{"formula": "α-cristobalite SiO2(101) with 4.9 single silanols per nm²", "case": "band of the O-H stretch of hydrogen-bonded OH bonded to Si (the higher in wavenumber of 2 such; one mode per cell) at the reacting site after the step O-H* + SiMe3(NEt2) → O-SiMe2(NEt2)* + CH4, 1.6 nm² cell", "xc": "r²SCAN+rVV10", "remark": "not checked against measurements; the product may have lower forms", "surface-normal component of the infrared intensity per cell [km/mol]": 1.5}